Calculations on CTi₆ (#148) with DFT (r2SCAN) yield an enthalpy of formation of -0.26 eV per atom.
Calculations on CsGeLa (#62) with DFT (r2SCAN) yield an enthalpy of formation of -0.44 eV per atom.
With DFT (r2SCAN), we obtain for Ga₂MoO₆ (#60) an enthalpy of formation of -2.03 eV per atom.
With r2SCAN+rVV10, we obtain for O₅SiTe (#62) an enthalpy of formation of -1.85 eV per atom.
With DFT (r2SCAN), we obtain for AuCdCuO (#99) an enthalpy of formation of -0.41 eV per atom.
Calculations on Ag₄BaO₃ (#72) with DFT (r2SCAN) yield an enthalpy of formation of -0.85 eV per atom.
With DFT (r2SCAN), we obtain for Hf₃N₅Y (#146) an enthalpy of formation of -1.69 eV per atom.
As measured, Al3Co (phase not stated) has a formation enthalpy of -36.4 kcal/mol (298 K). Calculations on Al₃Co (#136) (no spin) with DFT (r2SCAN) yield an enthalpy of formation of -0.33 eV per atom.